Calculated properties

At the DFT (r2SCAN) level, Hf2CoNiSi2Ge2 in Pm shows an average nearest-neighbor distance around Ge (CN = 3) of 2.417 angstrom.